Calculated properties

Crystal & Space group & Theory & Volume per atom [A^3/atom] \\
\hline
InGaN2 & P3m1 & PBEsol & 13.4 \\